Calculations on Cd4HgTe5 (space group R3m) with Boltzmann equation in r2SCAN+rVV10 yield a fractional contribution of intermode tunnelling to κph at T = 300 K from the phonon Boltzmann equation in r2SCAN of 7.96 %, a κph anisotropy ratio (max/min, 300 K, r2SCAN-BTE) of 1.51, a κ_lat along the lowest-conductivity axis (T = 300 K, BTE, r²SCAN) of 1.03 W/m-K, a mean relative phonon linewidth at 300 K (BTE, r2SCAN) of 4.50 % and a BTE-calculated mean phonon thermal conductivity κph at 300 K using the r²SCAN functional of 1.38 W/m-K. With r2SCAN+D4, we obtain for Cu2SiSe3 (space group P3_1) a static dielectric constant ε0 of 12. Calculations on ZrSi2-type HfSi2 with r2SCAN+rVV10 yield a G of 104 GPa and a Young's modulus (Y) of 250 GPa. Calculations on Ca3AlSb3 (space group Pnma) with a fit to the RPA's screening (on r2SCAN's bands) yield a screening parameter of 1.16 Å⁻¹. Calculations on the (1 0 0) surface of Bi2Pd2Sr (space group P2_1/m) with r2SCAN+rVV10 yield a work function Φ of 4.0 eV. Calculations on SiPN3 (space group P2_1) with an independent-particle absorption spectrum (r2SCAN, shifted to HSE06's gap) yield a calculated absorption onset relative to the band gap of 0.12 eV, a birefringence at 589 nm of 0.108 and a n(589 nm) of 1.97. Calculations on Ti2PbO6 (space group Pbcn) (gap: HSE06, wavelength: 589, thickness: 500) with r2SCAN with independent particles and HSE06's gap, at 589 nm yield a refractive index n at 589 nm (below the direct band gap) of 2.507 and a Δn at 589 nm (for hν < direct Eg) of 0.132. Calculations on CaIn2Sb2 (space group P63/mmc) with r2SCAN+rVV10 yield a formation energy per atom of -0.6 eV atom⁻¹. With r2SCAN+rVV10, we obtain for YTlSe2 (space group R-3m) a formation energy per atom of -1.6 eV atom⁻¹. Experiment gives Nb3P (Ti3P type (tP32), P42/n) a band gap of 0 eV (a metal, no gap). Calculations on Nb3P (space group Pm-3n) with r2SCAN yield a calculated Eg of 0.0 eV. With HSE06, we obtain for PbNa4O4 (space group P-1) a calculated Eg of 2.8 eV. When MoSi2 (P6222) is measured, the density is 6.29 g/cm³ (C40, hexagonal, X-ray). Calculations on hexagonal MoSi2 with r2SCAN yield a ρ of 6.33 g/cm³, an E_hull (compound itself excluded from the hull) of 30 meV atom⁻¹ and a cohesive energy of 5.43 eV atom⁻¹. As measured, Pt2LaB2C (I4/mmm) has a band gap of 0 eV (LuNi2B2C type, a metal, no gap). With r2SCAN, we obtain for Pt2LaB2C (space group I4/mmm) a calculated Eg of 0.0 eV. Calculations on the (0001) surface of Sr3BO3P (space group P6_3/mmc) with r2SCAN+rVV10 (remark: may be polar) yield a surface energy γ of 1.1 J/m². Calculations on MgP2O6 (space group C2/c) with r2SCAN yield a cell volume per atom of 11 Å3/atom. With a thermal average over PBEsol's bands (fitted to HSE06's, with spin-orbit coupling), we obtain for Al2MgGeN4 (space group I-42m) an electron conductivity effective mass (HSE06) of 0.398 mₑ. With r2SCAN, from the optical spectrum, we obtain for AuSb (space group Fm-3m) (wavelength: 633, thickness: 10) a ħω_p (Drude) of 9.93 eV. Calculations on η-carbide Mn3Mo3C with r2SCAN, quasi-harmonic to first order yield an average linear CTE at 300 K (r2SCAN) of 8.2 10⁻⁶/K, a mean linear CTE (300–1000 K, r2SCAN) of 9.1 10⁻⁶/K, an average Grüneisen parameter at 300 K (r2SCAN) of 1.53 and a r2SCAN thermal pressure coefficient at 300 K of 4.31 MPa/K. With r2SCAN, we obtain for L12 Pd3Ti a minimum over directions of the phonon-limited resistivity ρ at 300 K (r2SCAN, with SOC correction if any) of 12.84 micro-ohm cm. With r2SCAN, we obtain for BaGdPd2P2 (space group P63/mmc) a bulk elastic modulus of 92 GPa. With r2SCAN, we obtain for RuMn3Ho4Si4 (space group P-4m2) a bandwidth of hyperbolic dispersion of 0.00 eV, a C*ab of 5, a L* of 74.5, a CIELAB a* of 3, a b* color value (+ yellow, − blue) of 4 and a plasma energy (minimum over polarisation directions) of 1.50 eV. Calculations on In4AsSe3 (space group I4/mmm) with r2SCAN with the coupling to phonons yield a r2SCAN electronic specific heat coefficient γ, including any spin-orbit correction of 10.72 mJ/(mol K²). With an independent-particle absorption spectrum (r2SCAN, shifted to HSE06's gap), we obtain for BeCu2GeSe4 (space group I-42m) a calculated absorption onset relative to the band gap of 0.05 eV. Calculations on BaPr3Ni2O8 (space group Amm2) with r2SCAN+U yield a lowest Γ-point optical vibrational wavenumber of -104 cm^-1.